Simulation summary

| compound | system | method | remark | transition level above valence band of amorphous In2O3 (+3/+1) [eV] | transition level above valence band of amorphous In2O3 (+1/-1) [eV] |
|---|---|---|---|---|---|
| N-decorated O vacancy near the interface of amorphous HfO2 on amorphous In2O3 | 5.4 Å into the amorphous HfO2 from interface 1 | HISS | one site in one model; includes a wider rearrangement of the stack; the same calculation in HSE06 missed its lab check | 2.03 | 2.36 |